DFT results

## TaZrHf2N4 in I-4m2, no. 119
PBEsol results
elastic stiffness constant C33: 666.2 GPa
elastic stiffness constant C44: 113.5 GPa
Hill-averaged Poisson ratio: 0.268
longitudinal sound velocity v_l (polycrystalline): 6.384 km/s
transverse acoustic velocity v_T in polycrystalline form: 3.594 km/s
Θ_D (elastic): 531.5 K

## Zn2SSe in P3m1, no. 156, biaxial ε_∥ = -0.8%, (0001) plane
PBEsol results
elastic stiffness constant C33: 142.5 GPa
elastic stiffness constant C44: 25.03 GPa
E(ε) − E(0): 1.645 meV atom⁻¹
half-trace of the in-plane stress tensor (compression negative): -1.192 GPa
Hill-averaged Poisson ratio: 0.320
longitudinal sound velocity v_l (polycrystalline): 4.865 km/s

## AlScN2 in P3m1, no. 156, biaxial ε_∥ = +0.8%, (0001) plane
PBEsol results
elastic stiffness constant C33: 147.0 GPa
elastic stiffness constant C44: 81.61 GPa
E(ε) − E(0): 0.870 meV atom⁻¹
half-trace of the in-plane stress tensor (compression negative): 1.387 GPa
Hill-averaged Poisson ratio: 0.330
longitudinal sound velocity v_l (polycrystalline): 8.281 km/s

## AlB2-type LuB2 in P6/mmm
revPBE+D3(BJ) results
elastic stiffness constant C33: 373.2 GPa
elastic stiffness constant C44: 198.9 GPa
Hill-averaged Poisson ratio: 0.117
longitudinal sound velocity v_l (polycrystalline): 6.639 km/s
transverse acoustic velocity v_T in polycrystalline form: 4.373 km/s
Θ_D (elastic): 646.4 K